HSE06 run on tetragonal YFe2Ga2C [#123], biaxial ε_∥ = -3%, (001) plane finished: average volume per atom = 12.8 Å3/atom
GGA-PBEsol run on Li4TeSeS4 [C2/m] finished: ΔE_f = -0.73 eV/atom
r²SCAN+SOC run on rhombohedral ordered In0.4Ga0.4Al0.2As [#160] finished: average volume per atom = 25.0 Å3/atom
mBEEF run on Hf3S4Te2 [C2/m], +2% biaxial strain in the (100) plane, other dimensions held finished: D(E) averaged from about 0.2 eV below to about 0.2 eV above E_F = 0.072 states/eV per atom
r²SCAN+SOC run on tetragonal MoB, under +0.75% shear between [110] and [001] finished: calculated band-gap energy = 0.00 eV [experiment: unstrained MoB (α, I41/amd): band gap = 0 eV (metallic, no gap)]
r²SCAN run on cubic VSi [#198], lattice fixed to that of WSi finished: electron-phonon coupling parameter = 0.406, electronic mean free path at T = 300 K = 4.201 nm
GGA-PBEsol run on monoclinic Ca2Os2Ge2C [#12] (remark: without LO-TO splitting) finished: top zone-centre optical mode = 946 1/cm
GGA-PBEsol run on cubic CoAl [#198] finished: average volume per atom = 11.7 Å3/atom
r²SCAN run on monoclinic Cs2CaZn2Se3S [#8], lattice fixed to that of Cs2SrZn2Se3S finished: calculated smallest direct gap = 2.408 eV
WC run on monoclinic ordered MgZnSn0.5Ge0.5O4 [#12] finished: direction-averaged hole mass m_h (harmonic mean) = 1.609 m_0, ΔH_mix relative to MgZnSnO4 (Imma) and MgZnGeO4 (Imma) = 9.538 meV/atom
PET-OMat-S (machine-learned potential) run on rhombohedral GaAl2BAs4 [#160] finished: bulk modulus B_0 = 71 GPa
r²SCAN+D3(BJ) run on monoclinic BiSb3S4Te2 [#8], uniaxial [010] strain of -1% finished: calculated band-gap energy = 0.78 eV
r²SCAN run on cubic ordered CsK0.25Rb0.75Te [#215] finished: ΔE_f = -1.21 eV/atom
GGA-PBEsol run on Li3H3N2 [Pm] finished: ΔE_f = -0.53 eV/atom
PET-OMAD-S (machine-learned potential) run on zinc-blende Sn0.5Ge0.5, at 1.5 gigapascals finished: average volume per atom = 27.7 Å3/atom
vdW-DF3-opt1 run on trigonal IrPt2Al2 [#164] finished: lowest zone-centre optic mode frequency (negative when imaginary) = 116.0 1/cm